First-principles data

## 14H-silicon carbide, +3% biaxial strain in the (10-10) plane, other dimensions held
DFT-PBEsol results
remark: doubtful
total energy per atom referenced to zero strain: 30.16 meV atom⁻¹

## InGa<sub>5</sub>P<sub>6</sub> (P3m1), +5.4% shear strain between [1-100] and [11-20]
GFN1-xTB (tight binding) results
total energy per atom referenced to zero strain: 7.678 meV atom⁻¹
shear stress component: 2.020 GPa

## CdPb3Te4 (Pm-3m), +2.4% biaxial strain in the (001) plane
PET-OMAD-S (machine-learned potential) results
total energy per atom referenced to zero strain: 12.63 meV atom⁻¹
average in-plane stress (tensile positive): 2.443 GPa

## O3-sodium cobalt oxide (R-3m), +2% uniaxial strain along [1-100]
PET-MAD-S 1.6+D3(BJ) (machine-learned potential) results
total energy per atom referenced to zero strain: 3.201 meV atom⁻¹
axial stress under uniaxial loading (tensile positive): 5.709 GPa